Calculated properties

rev-vdW-DF2 run on CH3C(C)NC adsorbed on Al/Co-terminated CoAl(110) precovered with 2.2 I per nm², 0.91 nm² cell finished: shortest bond from adsorbate C to surface Co = 1.85 Å, shortest bond from adsorbate C to surface Al = 2.29 Å, longest C-N bond length within the adsorbate = 1.38 Å, longest C-C bond length within the adsorbate = 1.49 Å, C-H bond length within the adsorbate = 1.10 Å